Calculated properties

Task: estimate the r²SCAN+rVV10 result for the reaction [C4H9S]* + HfCl4 → Cl* + [C4H9S]HfCl3 at a full inhibitor layer of butanethiol (bound by BuSH → C4H9S* + ½ H2; 5.3 per nm²) on W(110), with half a layer of O in threefold hollows (2×1) (1.70 nm² cell) (remark: not checked against measurements; from a constrained structure, not a true saddle).
Answer: transition-state energy (relative to the separated reactants) 3.95 eV and activation barrier (from the adsorbed state) 4.36 eV